DFT results

At the DFT-r2SCAN level, silicon incorporated on the hafnium sublattice in ordered Hf0.5Zr0.5O2 (Pc) (net spin 1 μB at charge +1 and 0 μB at charge 0) (remark: it has rearranged away from the named sites; the host also self-traps holes; such energies were too low in their lab check) shows a vertical optical ionization energy, hole to the valence band, initial charge state +1 of 1.77 eV. According to DFT-r2SCAN, Si on Y's site in cubic Y2O3 (Ia-3) (on the Y site with 6 O neighbours at a mean 2.28 Å, net spin 0 μB at charge -1 and 1 μB at charge -2, in a metastable form at charge -1) (remark: it has rearranged away from the named sites; such energies were too low in their lab check) has a vertical defect-to-conduction-band transition energy, initial charge -2 of 1.65 eV. At the DFT-r2SCAN level, arsenic incorporated on the zirconium sublattice in monoclinic ZrO2 (net spin 1 μB at charge -2 and 0 μB at charge -3) (remark: one charge is never the lowest (negative U); the same atoms are lower as another defect; such energies were too low in their lab check) shows a vertical defect-to-conduction-band transition energy, initial charge -3 of 1.17 eV. At the DFT-r2SCAN level, a carbon–vacancy defect pair (C_Si–Vac_Ge) in zincblende Si0.5Ge0.5 (F-43m) (an ordered alloy, net spin 1 μB at charge -1 and 0 μB at charge -2) (remark: the same atoms are lower as another defect; such energies were too low in their lab check) shows a vertical defect-to-conduction-band transition energy, initial charge -2 of 0.24 eV and a vertical emission energy for radiative capture of a hole by the defect in charge state -2 of 0.53 eV.